DFT results

We ran scalar-relativistic r2SCAN on an isolated pair of neutral He and Ti atoms (lowest electronic state found, relative to the separate atoms) (remark: not checked against measurements) and found that its two-body interaction energy at 0.25 Å separation is 716.6 eV, its two-body interaction energy at 0.3 Å separation is 485.7 eV, its two-body interaction energy at 0.35 Å separation is 337.4 eV and its two-body interaction energy at 0.4 Å separation is 239.8 eV.
When a neutral P atom interacting with a neutral Y atom in vacuum (lowest electronic state found, relative to the separated-atom limit) is calculated with scalar-relativistic ωB97M-V (remark: not checked against measurements), the two-body interaction energy at 1.8 Å separation is 1.434 eV, the two-body interaction energy at 2 Å separation is -1.659 eV and the two-body interaction energy at 2.2 Å separation is -2.714 eV.
We ran scalar-relativistic PBE0 on a neutral Cl atom interacting with a neutral Kr atom in vacuum (lowest electronic state found, relative to the separated-atom limit) (remark: not checked against measurements) and found that its two-body interaction energy at 1.8 Å separation is 6.109 eV, its two-body interaction energy at 2 Å separation is 2.795 eV, its two-body interaction energy at 2.2 Å separation is 1.181 eV, its two-body interaction energy at 2.4 Å separation is 0.441 eV, its two-body interaction energy at 2.6 Å separation is 0.130 eV and its two-body interaction energy at 2.8 Å separation is 0.013 eV.
We ran scalar-relativistic r2SCAN on a neutral In atom interacting with a neutral Ba atom in vacuum (lowest electronic state found, relative to the separated-atom limit) (remark: not checked against measurements) and found that its two-body interaction energy at 2.4 Å separation is 1.094 eV, its two-body interaction energy at 2.6 Å separation is -0.242 eV and its two-body interaction energy at 2.8 Å separation is -0.917 eV.
When a neutral Mg atom interacting with a neutral Kr atom in vacuum (lowest electronic state found, relative to the separated-atom limit) is calculated with scalar-relativistic PBE0 (remark: not checked against measurements), the two-body interaction energy at 0.5 Å separation is 906.2 eV, the two-body interaction energy at 0.6 Å separation is 529.2 eV, the two-body interaction energy at 0.7 Å separation is 312.6 eV, the two-body interaction energy at 0.8 Å separation is 193.9 eV, the two-body interaction energy at 0.9 Å separation is 127.5 eV and the two-body interaction energy at 1 Å separation is 87.99 eV.
When an isolated pair of neutral Sr and Cd atoms (lowest electronic state found, relative to the separate atoms) is calculated with scalar-relativistic MP2 (remark: not checked against measurements), the two-body interaction energy at 1 Å separation is 213.6 eV, the two-body interaction energy at 1.1 Å separation is 138.7 eV, the two-body interaction energy at 1.2 Å separation is 92.64 eV, the two-body interaction energy at 1.3 Å separation is 63.14 eV, the two-body interaction energy at 1.4 Å separation is 43.75 eV and the two-body interaction energy at 1.5 Å separation is 30.81 eV.
We ran scalar-relativistic PBE0 on a neutral Al atom interacting with a neutral Ta atom in vacuum (lowest electronic state found, relative to the separated-atom limit) (remark: not checked against measurements; lacks spin-orbit coupling, which matters here) and found that its two-body interaction energy at 1.5 Å separation is 13.54 eV, its two-body interaction energy at 1.6 Å separation is 8.834 eV, its two-body interaction energy at 1.8 Å separation is 3.261 eV, its two-body interaction energy at 2 Å separation is 0.391 eV, its two-body interaction energy at 2.2 Å separation is -1.131 eV and its two-body interaction energy at 2.4 Å separation is -1.873 eV.
We ran scalar-relativistic CCSD(T) on an isolated pair of neutral Cl and Rb atoms (lowest electronic state found, relative to the separate atoms) (remark: not checked against measurements) and found that its two-body interaction energy at 0.4 Å separation is 2299.9 eV, its two-body interaction energy at 0.45 Å separation is 1683.7 eV, its two-body interaction energy at 0.5 Å separation is 1225.8 eV, its two-body interaction energy at 0.6 Å separation is 697.1 eV, its two-body interaction energy at 0.7 Å separation is 435.5 eV and its two-body interaction energy at 0.8 Å separation is 287.5 eV.